First-principles data

| compound | symmetry | theory | density [g/cm³] | energy above competing phases [meV/atom] | cohesive energy [eV/atom] |
|---|---|---|---|---|---|
| Sr2CaO3 | P-3m1 | r2SCAN+rVV10 | 4.60 | 24 | 5.54 |